First-principles data

β-gallium(III) oxide (C2/m, no. 12), Al interstitial, 1×10²⁰ cm⁻³ of defects in the +3 charge state, neglecting phonon-carrier scattering / r2SCAN + T-matrix and Boltzmann transport (remark: this method missed its lab check on dopants that give free carriers; the defect's scattering is probably a little low; the longest shear waves are probably too slow) / mode-averaged phonon-defect scattering rate at ν = 1 THz 1.5 ns⁻¹
ZnInGaO4 (R3m), vacancy on O's site, ordered model, (1 Ga + 3 In)-coordinated O site, neutral, 1e20 defects/cm³ / r2SCAN + T-matrix and Boltzmann transport (remark: this method missed its lab check; the real, disordered material conducts heat much less well; a lower structure may have been missed; this charge state may not be the stable one) / mode-averaged phonon-defect scattering rate at ν = 0.5 THz 0.093 ns⁻¹ / mode-averaged phonon-defect scattering rate at ν = 1 THz 1.7 ns⁻¹ / mode-averaged phonon-defect scattering rate at ν = 1.5 THz 12 ns⁻¹